With optB88-vdW, we obtain for aphthitalite (K1.5Na0.5SO4) (biaxially strained by +1.2% in the (10-10) plane) a mean electron effective mass of 0.51 electron masses.